Simulation summary

Q: What does ωB97M-V without VV10//ωB97X-D3(BJ) give for gaseous POF2 (name: difluorooxophosphorus) (remark: not checked against measurements)?
A: The electronic contribution to the mean static polarizability is 4.20 Å³.

Task: estimate the rev-vdW-DF2 result for SiF$_{2}$ on Si-terminated tetragonal WSi$_{2}$(112).
Answer: ΔZPVE on adsorption 0.06 eV, adsorbate net charge from Bader charge analysis -0.02 e, ΔΦ upon adsorption (1 adsorbate per 1.24 nm²) 0.33 eV and maximum harmonic vibrational wavenumber of the adsorbate 840 cm⁻¹

Q: What does rev-vdW-DF2//PBE0-D3(BJ) give for the gas-phase reaction Al(CH3O)Cl2 → Al(CH3O)Cl + Cl (remark: not checked against measurements)?
A: The reaction enthalpy at 298 K is 467.6 kJ mol⁻¹.

Task: estimate the DLPNO-CCSD(T)/CBS//B3LYP-D4 plus ωB97M-V/SMD solvation with no outer waters result for NO$_{2}$⁻ binding to [Al(H$_{2}$O)$_{6}$]³⁺ in water (giving [Al(NO$_{2}$)(H$_{2}$O)$_{5}$]²⁺ + H$_{2}$O) (ligand, in any protonation state: nitrite) (remark: the same calculation in ωB97M-V/SMD missed its lab check; the method's mean absolute error on like measurements is 9.5 log units).
Answer: log10 K$_{assoc}$ at T = 25 °C 7.9

Task: estimate the LAK + Boltzmann transport with a constant mean free path result for monoclinic niobium(IV) telluride (C2/m) (r2SCAN structure, axes b < c < a) (remark: not checked against measurements; without dispersion, so weakly bound layers or chains may lie too far apart).
Answer: transverse orbital magnetoresistance Δρ/ρ at Bλ = 100 T nm (averaged over three axes) 3.2 %, transverse orbital magnetoresistance Δρ/ρ at Bλ = 1000 T nm (averaged over three axes) 64 %, orbital Δρ$_{∥}$/ρ$_{0}$ averaged over three axes at Bℓ = 100 T·nm 2.2 % and orbital Δρ$_{∥}$/ρ$_{0}$ averaged over three axes at Bℓ = 1000 T·nm 34 %

Q: What does B3LYP-D4/C-PCM with no outer waters give for aqueous [MoF5(H2O)]⁻ (octahedral, triplet)?
A: The length of the O–H bond to the most positive H atom is 0.973 Å, the zero point energy E$_{ZP}$ is 89.7 kJ mol⁻¹ and the molybdenum coordination number (CN) is 6.

Task: estimate the HSE06 on r2SCAN geometries result for a Ga atom (bonded to 5 O at 1.90 to 2.06 Å) in amorphous ternary oxide containing indium and gallium in a mole ratio of 1 to 5 (defect-free, quenched sample 2) (remark: such values missed their lab check; a learned potential made the glass; the sign means little, as η is near 1).
Answer: C_Q(⁷¹Ga) 16.1 MHz

Task: estimate the r²SCAN result for an O atom (bonded to 1 In and 3 Zn; 2.60 Å from the defect) at an O vacancy holding one H (charge +1; as H on metal; the missing O was bonded to 1 In and 3 Zn; nearest metals Zn at 1.8 Å, In at 2.1 Å, Zn at 2.4 Å, Zn at 2.4 Å and In at 3.6 Å) in amorphous In-Ga-Zn oxide (In:Ga:Zn = 5:1:6) (remark: such values missed their lab check; a learned potential made the glass).
Answer: ¹⁷O quadrupole coupling C_Q (eQV_zz/h) 3.89 MHz and η$_{Q}$ 0.53